A neutral P vacancy (site 4 of 5) in Ga8P5As3 (R3m) (48-atom cell, from the pure elements) was studied in DFT (LDA) (remark: doubtful: it includes the strain energy of another functional's geometry), where its formation enthalpy equals 3.66 eV.

A (010) film of Ta5Sn (about 14 Å thick ({110} on the underlying cubic axes), with V for the outermost Ta) was studied in DFT-PBEsol (remark: doubtful), where its work function Φ equals 4.41 eV.